Simulation summary

Ruddlesden-Popper Ba2ZrO4, applied [001]–[100] shear of +1.5% by HSE06 (remark: doubtful: two programs disagree under PBEsol) -> shortest Ba nearest-neighbour distance 2.623 angstrom
monoclinic BaAs3 (barium arsenide) (C2/m) by r²SCAN -> shortest Ba nearest-neighbour distance 3.277 angstrom, maximum first-shell bond length around barium 3.786 angstrom
monoclinic BaSr3Pt4Te4 (barium strontium platinum telluride) (C2/m) by r²SCAN -> shortest Ba nearest-neighbour distance 3.495 angstrom, maximum first-shell bond length around barium 3.517 angstrom
monoclinic Ba5SnS6 (barium tin sulfide) (C2/m) by HSE06 -> shortest Ba nearest-neighbour distance 3.142 angstrom, maximum first-shell bond length around barium 3.259 angstrom
rhombohedral double perovskite Ba2BiSbO6, under biaxial strain of +1% in the (0001) plane by HSE06 (remark: doubtful: two programs disagree under PBEsol) -> shortest Ba nearest-neighbour distance 2.772 angstrom, maximum first-shell bond length around barium 2.772 angstrom
tetragonal Ba3Bi2O7 (barium bismuth oxide) (I4/mmm) by r²SCAN (remark: doubtful: two programs disagree under PBEsol) -> shortest Ba nearest-neighbour distance 2.532 angstrom
rhombohedral Ba2BiTaO6 by HSE06 (remark: doubtful: the cell's symmetry or starting geometry may have kept it from a lower structure) -> shortest Ba nearest-neighbour distance 2.714 angstrom, maximum first-shell bond length around barium 2.714 angstrom